WC gives CaV₂O₄ (Fd3̄m, #227) a net magnetic moment of 0.57 μB per atom.
DFT (LDA) predicts that RuPtCuAl₃ (I4/mmm, #139) has a density of states within about 0.4 eV of the Fermi level of 0.253 states/eV per atom.
MACE-MPA-0 (machine-learned potential) predicts that ScMo₅ (C2/m, #12) (at 6 GPa) has a lowest optical phonon at the zone centre (negative if imaginary) of 133.3 cm⁻¹.
DFT-HSE06 predicts that InGa₂As₂Sb (P3m1, #156) has a theoretical band gap of 0.00 eV.
rSCAN gives ScHgZnAl (F-43m) a volume of 18.3 Å³ per atom.
PET-OMat-S (machine-learned potential) gives Cd₃Zn₂Se₂Te₃ (R3m, #160) (+0.75% isotropic strain within the (0001) plane) an energy relative to the unstrained cell of 0.811 meV/atom and a mean in-plane stress, positive in tension of 0.565 GPa.
DFT-r2SCAN predicts that Ga4SnO8 (C2/m) has a mean electron effective mass of 0.27 electron masses.
DFT-PBEsol gives Cd₂GeSiAs₃P (P1, #1) a bulk modulus of 67 GPa.